Compound  Symmetry  Theory  Hole effective mass mh* harmonically averaged over directions [m₀]
TeSe₃O  P1, No. 1  AM05  1.246